Computed values

LAK on r²SCAN geometries gives a Zn atom (bonded to 4 O; 3.66 Å from the defect) at an O vacancy holding one H (charge +1; as H on metal; the missing O was bonded to 1 Ga and 3 Zn; nearest metals Ga at 1.9 Å, Zn at 2.1 Å, Zn at 2.7 Å, Ga at 2.8 Å and Zn at 3.1 Å) in a-Ga-Zn-O (cation ratio Ga:Zn = 1:1) (remark: such values missed their lab check; a learned potential made the glass; the sign means little, as η is near 1) a QCC C_Q for Zn-67 of 14.9 MHz.

hybrid DFT (HSE06) gives a Si vacancy near the interface of SiO2 on 4H-SiC(1-100) (0.2 Å into the 4H-SiC from interface 2, at a site bonded to 3 C + 1 O) (remark: one site in one model; this method missed its lab check) an isotropic C-13 HFC of the atom with the most spin, q = -2 of 67.2 MHz.

TASK gives a triply Ge-backbonded Ge dangling-bond defect with additional Cl close to where HfO<sub>2</sub> meets the (001) face of germanium (at a depth of 0.4 Å in Ge, measured from interface 1 between its upper (001) face and HfO<sub>2</sub>) (remark: one site in one model; one charge is only metastable; a lower structure may be missing; the passivant also bonds to other atoms; the same calculation in HSE06 missed its lab check) a Fermi energy relative to the Ge VBM at which charge states +2 and 0 are equally stable of -0.89 eV.

DFT (r2SCAN) gives an extra He atom in amorphous Ti37Al27C36 (mean over cells) (remark: not checked against measurements; a site's energy may be too low, if the glass itself settled; a cell of the glass isn't fully settled; the settled glass's own saddles weren't calculated, which makes the barrier unsure; a most stable site has a host atom moved to another place, and a lower one may have been missed; a learned potential made the glass) a zero-point correction to the activation energy of diffusion of -0.01 eV.

PBEsol ΔSCF on r²SCAN+rVV10 geometries predicts that an O atom (in CH2O2; bonded to C, and to Si of the surface) of reacted HCOOH (inserted into a surface Si-Si bond) on Si(100)-(2×1), with one NH2 and one H on each dimer, and every NH2 on the same side of the row (coverage 0.85 per nm²) (remark: other products may be lower) has an O 1s BE (vs. E<sub>vac</sub> of the adsorbate-free surface, one-point calibration to experiment) of 535.98 eV.

DFT (r2SCAN) gives polar orthorhombic (Pca21) ZrO2 with Er on 6.25% of the cation sites and compensating vacancies on 1.56% of the O sites ((111) film at -2% biaxial strain, one quasi-random Zr30Er2O63 cell, uniform polarization reversal with oxygen crossing the cation planes, through Pbcm) (remark: the same calculation in r2SCAN+rVV10 missed its lab check; real films switch at far lower fields) an intrinsic E<sub>c</sub> from the steepest slope of the path (forward) of 14.8 MV/cm and an intrinsic coercive field from max. dE/dP along the path, backward switching of 13.7 MV/cm.

DFT (PBEsol) gives the Al_Si defect in an a-HfO<sub>2</sub>/a-SiO<sub>2</sub> stack between TiN(001) electrodes with 1.7 surplus O/nm² (2.9 Å from the electrode's outer plane at interface 2 (with the amorphous SiO2), at a site bonded to 4 O, 8.6×10¹³ per cm²) (remark: one site in one model; only its sign was checked against measurements) a Δφ<sub>bn</sub> (positive if EWF rises) of 0.43 eV.

DFT (PBEsol) gives Zr substituting for Al at the Σ5 (310)[001] symmetric tilt grain boundary in θ-CuAl2 (one solute atom per 0.91 nm²) (remark: not checked against measurements) a solute-induced change in the work of separation per solute atom in the Rice-Wang model, solute staying where cleavage leaves it (negative = embrittling) of 0.63 eV.

PBEsol ΔSCF on r²SCAN+rVV10 geometries predicts that a surface Ti atom (bonded to 5 N, and to F of the adsorbate; 0.2 Å above the adsorbate-free surface's top heavy atom) beside the adsorbed product of the step WF6 → WF5* + F* on pristine TiN (100) facet (surface coverage 0.86 nm⁻²) (remark: its lab check passed, but had no case like this; the program warned about the relaxation's electronic state; its calibration, in a metal, may not carry over; the product may have lower forms) has an E<sub>B</sub>(Ti 2p3/2) (E<sub>F</sub> = 0, calibrated to one experimental line) of 455.47 eV.

hybrid DFT (HSE06) gives copper at the aluminum position in GaAl<sub>3</sub>P<sub>4</sub> in P-43m, no. 215 (chemically ordered alloy) a shortest Cu–P bond length, q = +1 of 2.34 Å, an off-center displacement of Cu (charge state +1) of 0.01 Å, a shortest Cu–P bond length, q = 0 of 2.30 Å, an off-center displacement of Cu (charge state 0) of 0.08 Å, a shortest Cu–P bond length, q = -1 of 2.32 Å and an off-center displacement of Cu (charge state -1) of 0.01 Å.

rev-vdW-DF2 predicts that the band of the bend of OH bonded to two Hf (mixed with the antisymmetric Hf-O stretch of OH bonded to two Hf; the 5th highest in wavenumber of 6 such; 3 modes per cell) at the reacting site before the step O-H* + O-HfCl3* → (O)2HfCl2* + HCl (earlier: HfCl4 binds at O-H and loses Cl as HCl) on a-HfO<sub>2</sub> surface at a coverage of 6.7 OH/nm² (cell area 1.2 nm²) (remark: such values missed their lab check in r2SCAN+rVV10; one small patch, and a learned potential made the glass) has an intensity-weighted mean harmonic frequency of 606 cm-1.

r²SCAN+rVV10//rev-vdW-DF2 predicts that the reaction NH<sub>2</sub>* + O* → NH* + OH* on the Si/Ti-terminated Ti<sub>5</sub>Si<sub>3</sub>(0001) surface (remark: the same calculation in rev-vdW-DF2 missed its lab check; run without spin, with rev-vdW-DF2's change with spin added; the program warned about an electronic state; an adsorbed atom has sunk below the surface; a much lower path may exist) has an E<sub>a</sub> relative to separately adsorbed reactants of 2.67 eV.

DFT (r2SCAN) gives a Ga atom (bonded to 5 O; 2.88 Å from the defect) at interstitial H (charge -1; as a hydroxyl; nearest metals Ga at 2.5 Å, Ga at 2.5 Å, Ga at 2.7 Å, Ga at 2.9 Å and Zn at 2.9 Å) in amorphous In-Ga-Zn-O (In:Ga:Zn = 1:4:1) (remark: such values missed their lab check; a learned potential made the glass; metals trap two of the electrons, and in HSE06 such forms are almost never as stable as charge +1; includes a lasting rearrangement of the glass) a quadrupole interaction constant C_Q of the ⁷¹Ga nucleus of 14.9 MHz and an asymmetry parameter η of the electric field gradient tensor of 0.88.

DFT (r2SCAN) predicts that grain boundary diffusion of Mg along the Σ5 (310)[001] symmetric tilt grain boundary in fcc Rh (remark: this method missed its lab check) has a Q along [1-30] (formation + migration) of 1.90 eV.

hybrid DFT (HSE06) predicts that a pair made of a lithium interstitial and lithium at the gallium position in wurtzite GaN in P6<sub>3</sub>mc, no. 186 (charge 0, spin 1/2, about Cs symmetry, nucleus: N with 4 Ga at 1.93 to 1.95 Å, 2.98 Å from the atom with the most spin, mean of 2 alike) has a ¹⁴N principal hyperfine coupling constant (smallest in magnitude) of 0.56 MHz, a ¹⁴N principal hyperfine coupling constant (middle by magnitude) of 0.61 MHz, an A(¹⁴N) principal value (largest in magnitude) of 10.0 MHz and a core-polarization contribution to the ¹⁴N isotropic hyperfine coupling constant of -3.08 MHz.

HSE06 on r²SCAN geometries predicts that the recoil ejection of F from the surface of α-cristobalite SiO<sub>2</sub>(101) with a single-silanol density of 4.9 nm⁻², plus 4.9 HF/nm² (kick along the outward normal to the F atom, which has no covalent bonds to the surface and lies 1.97 Å below the highest atom, 1.63 nm² cell at 0 K) (remark: not checked against measurements; it's an ion on the surface but leaves neutral, so this includes moving an electron) has a rigid dissociation energy for loss of neutral F (no atoms relaxed) of 6.91 eV.

transition-state theory on rev-vdW-DF2 predicts that Hf/β-Mo<sub>2</sub>N(001) (single adatom, clean surface) (remark: the same calculation in r2SCAN+rVV10 missed its lab check on barriers) has a k<sub>hop</sub> per path along the easiest direction (T = 25 °C) of 0.88 s⁻¹, a k<sub>hop</sub> per path along the easiest direction (T = 100 °C) of 240 s⁻¹, a k<sub>hop</sub> per path along the easiest direction (T = 250 °C) of 150000 s⁻¹ and a k<sub>hop</sub> per path along the easiest direction (T = 400 °C) of 5.1e+06 s⁻¹.

r²SCAN with a full core hole gives an O atom (neighbours Ga at 1.84 Å (which has 4 O), Zn at 2.02 Å (4 O), In at 2.03 Å (4 O); 3.01 Å from the defect) at an O vacancy (charge 0; the missing O was bonded to 1 In and 2 Zn; nearest metals Zn at 1.7 Å, Zn at 1.7 Å, In at 2.5 Å, Ga at 3.6 Å and Zn at 3.6 Å) in InGaZnO<sub>4</sub> (amorphous, quench rate = 270 K/ps) (1 eV broadening, energies calibrated against the measured ZnO peak) (remark: not checked against measurements; a learned potential made the glass) a X-ray absorption cross-section σ at O K-edge peak 1 of 5 of 0.41 Mb, an oxygen K-edge photoabsorption cross section at peak 2 of 5 of 1.16 Mb, an O K-edge absorption cross section at the 3rd of 5 peaks of 0.65 Mb, an oxygen K-edge X-ray absorption cross section at peak 4 of 5 of 0.57 Mb and an oxygen K-edge X-ray absorption cross section at peak 5 of 5 of 0.48 Mb.

hybrid DFT (HSE06) gives a pair made of a boron vacancy defect and beryllium at the boron position in h-BN (at the measured lattice, charge -1, spin 1/2, about C1 symmetry, nucleus: B with 3 N at 1.39 to 1.45 Å, 1.39 Å from the atom with the most spin) an e²qQ/h for ¹¹B of 3.60 MHz, a η<sub>Q</sub> of 0.18, a N↑ − N↓ in the atom's Voronoi cell of 0.006 electrons, an integrated s spin density inside the atomic PAW sphere of -0.002 electrons and a PAW-sphere p spin population of the atom of -0.005 electrons.

PBEsol ΔSCF on HSE06 geometries gives an O atom (bonded to 2 Ge at 1.73 to 1.75 Å with an angle of 129°; 2.7 Å from the defect's centre; 4.0 Å into the amorphous GeO2 from the interface) at an O vacancy (charge 0; 1.5 Å into the amorphous GeO2 from the interface) in a stack of GeO<sub>2</sub> layer on the (001) surface of germanium (remark: atoms' shifts narrowly missed their lab check; one small model of the interface) an O 1s core-level shift (CLS) referenced to the same atom in the defect-free cell of -0.49 eV, an initial-state contribution to the O 1s core-level shift relative to the same atom without the defect of -0.19 eV and a final-state term of ΔE<sub>B</sub>(O 1s) relative to the same atom in the defect-free model of -0.30 eV.

PW6B95-D3(BJ)//ωB97X-D3(BJ) gives the product complex of the gas-phase protolysis TaCp(CO)4 + HCl → TaCl(CO)4 + CpH (spin multiplicity 1) (remark: not checked against measurements) a ΔH(298 K) relative to separated reactants of 13.8 kJ mol⁻¹.

HSE06+D3(BJ) predicts that an O vacancy with added H near the interface of amorphous HfO2 on monolayer MoS2 (1.1 Å into the amorphous HfO2 from interface 1) (remark: one site in one model; the passivant doesn't stay bonded at the defect; a broken-symmetry spin state; this method missed its lab check) has a Fermi contact coupling of 95Mo at the atom carrying the most spin, charge state 0 of 42.8 MHz.

PBEsol ΔSCF on r²SCAN+rVV10 geometries predicts that a C atom (in C6H18N3Ti; bonded to 3 H and N; one of 6 alike) of the adsorbed product of the step Ti(NMe2)4 → Ti(NMe2)3* + NMe2* on Mo(110) surface with a 1/2 ML (2×1) oxygen overlayer in threefold sites (surface coverage 0.89 nm⁻²) (remark: not checked against measurements; the product may have lower forms) has a core-level C 1s binding-energy shift (relative to C bonded to 3 H and N in gaseous Ti(NMe2)4, a mean over 8 such atoms, after adding the adsorbate-free surface's work function) of -0.33 eV.

RPBE//r²SCAN+rVV10 predicts that β-phase Si<sub>3</sub>N<sub>4</sub>(0001) with 6.0 OH and 6.0 NH per nm² and 5.3 HF per nm² adsorbed on it (1.50 nm² surface cell) (remark: a rebuilt layer, which a real surface needn't reach; the starting surface has a lower form) has a vacuum level shift relative to the unmodified surface, referenced to the electrostatic potential deep in the slab of -1.06 eV.

HSE06-D3(BJ)//r²SCAN+rVV10 gives the reaction Sn(C2H5)4* → Sn vacancy + Sn(C2H5)4(g) at a top Sn atom (originally bonded to 5 O and 1 F) on rutile SnO<sub>2</sub>(110) fluorinated to a coverage of 9.3 F atoms/nm² (1.29 nm² surface cell) (remark: not checked against measurements; a state may be metastable; sensitive to the slab's thickness) a desorption energy (E<sub>des</sub>) of the etch product of 1.18 eV.

LDA on r²SCAN+rVV10 geometries predicts that the RhAl(110)/w-AlN(0001)/RhAl(110) heterostructure under short-circuit boundary conditions (8 cation planes thick, CsCl-type RhAl strained to fit the film, abrupt single-domain model, polarized from bottom to top, with one N moved from the film's outermost layer into the electrode at the top interface, one per 83 Å², neutral cell) (remark: not checked against measurements; the electrode is strained by up to 6.4%) has a total-energy change for uptake of that nitrogen atom by the electrode of 3.91 eV.

DFT (PBEsol) gives Ba,Nb-codoped polar orthorhombic ZrO<sub>2</sub> (Pca2₁) with 6.25% Ba and 12.5% Nb on the cation sites (0 GPa, Zr<sub>26</sub>Nb<sub>4</sub>Ba<sub>2</sub>O<sub>64</sub> quasirandom supercell, single configuration, single domain, 1-axis on the long axis, 3-axis on the polarization vector as defined from cubic fluorite) (remark: not checked against measurements) an elastic stiffness coefficient c44 (Voigt notation) of 75 GPa, an elastic stiffness coefficient c55 (Voigt notation) of 70 GPa and an elastic stiffness coefficient c66 (Voigt notation) of 96 GPa.

PBEsol on HSE06 geometries gives Zn on La's site in hexagonal La2O3 in P-3m1 (charge +2, spin 3/2, about C3v symmetry, nucleus: O with 4 La at 2.29 to 2.47 Å, 4.93 Å from the atom with the most spin, mean of 3 alike) (remark: a lower, rearranged state exists; the ground state is unsure) a ¹⁷O A<sub>iso</sub> of -0.46 MHz, a ¹⁷O dipolar hyperfine coupling T (A∥ = a<sub>iso</sub> + 2T) of -1.45 MHz, a ¹⁷O quadrupole coupling constant of -0.52 MHz and a N↑ − N↓ in the atom's Voronoi cell of 0.032 electrons.

RPBE + harmonic transition-state theory on rescaled rev-vdW-DF2 geometries and vibrations gives outward diffusion of H at the N-terminated ε-TaN(10-11) surface (absorbed H (up to 2.15 Å deep) to adsorbed, each in its lowest-energy site, 1.2 atoms/nm², over-barrier hopping only) (remark: not checked against measurements) a base-10 logarithm of the rate constant in s⁻¹ at 200 °C of 13.0, a base-10 logarithm of the rate constant in s⁻¹ at 300 °C of 13.1 and a base-10 logarithm of the rate constant in s⁻¹ at 400 °C of 13.1.

r²SCAN+rVV10 predicts that Sc,W-codoped polar orthorhombic ZrO<sub>2</sub> (Pca2₁) with 12.5% Sc and 6.25% W on the cation sites (zero external stress, single Zr<sub>26</sub>Sc<sub>4</sub>W<sub>2</sub>O<sub>64</sub> SQS cell, concerted ferroelectric switching via tetragonal geometry) has a transition-state cell volume normalized per cation site of 34.00 Å^3 and a theoretical electronic band gap (at the transition state) of 3.0 eV.

r²SCAN+rVV10//rev-vdW-DF2 gives the elementary step NH<sub>2</sub>* + * → NH* + H* on Ir(100) (remark: the same calculation in rev-vdW-DF2 missed its lab check) an activation energy (E<sub>a</sub>) relative to the adsorbed reactant state of 1.32 eV.

r²SCAN with HSE06 band edges gives a sodium interstitial in luzonite Ga<sub>3</sub>AlAs<sub>4</sub> in P-43m, no. 215 (ordered phase of the alloy, optimal growth conditions for incorporation, Na chemical potential -0.63 eV relative to its elemental reference) (remark: a lower state may be missing; not checked against measurements) a formation energy in the +1 charge state with the Fermi level at the valence band maximum of 0.49 eV and a formation energy ΔE<sub>f</sub> with the Fermi level at the center of the bandgap of 1.33 eV.